Mg3ZnO4 in R3m by MS-PBEl → calculated widest band gap in the vicinity of the Fermi level 2.798 eV, calculated energy gap between occupied and unoccupied states 2.798 eV
Sn2SiGe3 in No. 1 by hybrid DFT (HSE06) → calculated widest band gap in the vicinity of the Fermi level 0.215 eV, calculated energy gap between occupied and unoccupied states 0.215 eV